First-principles data

rock-salt AgBr, magnesium replacing silver, 1 of 16 replaced | PET-OMat-S (machine-learned potential) | energy of substitution -2.0 eV
AlVC₂ (P3m1), (112̄0) surface, film 8.5 angstroms in thickness | GGA-PBE | E_vac − E_CBM 4.1 eV
SiS₂ (P2₁/c), atomically thin sheet, 3-layer | DFT-LDA | ionization potential (IP) 6.6 eV
ordered YSc₀.₅Al₀.₅N₂ (R3̄m) | SevenNet-0 (machine-learned potential) | modulus of rigidity (Hill average) 84.21 GPa | VRH Young's modulus 220.6 GPa | elastic stiffness coefficient c11 296.4 GPa | elastic stiffness coefficient c12 155.4 GPa | elastic stiffness coefficient c13 126.8 GPa | elastic stiffness coefficient c33 331.3 GPa
Ga₅AlSb₆ (P3m1), neutral aluminum self-interstitial, supercell of 36 atoms | r²SCAN (remark: doubtful) | total spin magnetic moment of the cell 0.308 Bohr magnetons | maximum local spin moment 0.023 Bohr magnetons
rhombohedral BiFeO3 (R3c), neutral F interstitial, 30-atom cell | GGA-PBE | largest host-atom relaxation distance 0.540 Å
ordered Ga₀.₂Al₀.₈As₀.₆Sb₀.₄ (Cm), tin replacing antimony (site 1 of 2), 1 of 6 replaced | SCAN | theoretical HOMO-LUMO gap 0.000 eV
W₂MoReSe₈ (Pmm2), arsenic replacing selenium (site 1 of 4), 1 of 16 replaced | r2SCAN+D3(BJ) | DOS near E_F (about ±0.4 eV) 0.308 states/eV per atom
ordered Zn₀.₇₅Cd₀.₂₅Te (Pm3̄m) | r²SCAN (remark: doubtful: the cell and its end members may not have kept one structure) | enthalpy of mixing ΔH_mix from the Fm3̄m end members CdTe and ZnTe 28.95 meV atom⁻¹
ordered NaTa₀.₅Nb₀.₅O₃ (R3) | DFT-LDA | m_e* 2.73 mₑ
Ge₂SiC (P4̄m2), phosphorus replacing silicon, 1 of 8 replaced | r²SCAN | energy of substitution -0.4 eV
3R-CuRhO₂, neutral oxygen vacancy, (0001) biaxial strain ε = +3%, 28-atom cell, relative to the pure elements | SevenNet-0 (machine-learned potential) | ΔE_f 2.7 eV
FeCu (P4/mmm), (110) surface, film 7.0 angstroms in thickness | RPBE | DOS near E_F (about ±0.2 eV) 0.802 states/eV per atom | spin polarization P close to the Fermi level -60.26 % | maximum local spin moment 2.811 Bohr magnetons
PtNi3Al4 (Cmmm), (100) surface, 8.7 Å film | PET-OMat-S (machine-learned potential) | surface energy per unit area 2.0 J/m2
Ba₂LaNbO₆ (C2/m) | GGA-PBEsol | lattice constant a 10.43 Å | length of lattice vector b 6.040 Å | lattice constant c 6.132 Å
rhombohedral Bi, (101̄1) surface, film 7.4 angstroms in thickness | GGA-PBEsol | surface energy per unit area 0.3 J/m2; vs experiment: Bi (phase not stated): mean surface energy = 0.521 J/m² (512 K, in vacuum or argon)
TaMoS₂Te₂ (P6̄m2) | GGA-PBE | DOS near E_F (about ±0.4 eV) 0.527 states/eV per atom
WP2 (Cmc21), (010) surface, 11.1 Å film | r²SCAN | DOS near E_F (about ±0.2 eV) 0.318 states/eV per atom
ordered NiGe₀.₅Si₀.₅ (Pmc2₁) | BLYP | DOS near E_F (about ±0.2 eV) 0.278 states/eV per atom
Ta₂MoReS₄Te₄ (Pm) | PBE+D3(BJ) | formation energy -0.6 eV per atom
HfZr4N5 (Immm) | RPBE | DOS near E_F (about ±0.4 eV) 0.324 states/eV per atom
ordered Ge₀.₈Si₀.₂ (C2/m), (100) surface, H-passivated thin film, t = 11.4 Å | HSE06@PBE | E_vac − E_CBM 3.3 eV
BaSi, (100) thin film, t ≈ 8 Å, outermost Ba atoms replaced with Sr | GGA-PBE | DOS near E_F (about ±0.2 eV) 0.765 states/eV per atom
Fe₃CoNi₄ (Pm) | GGA-PBEsol | formation energy 0.0 eV per atom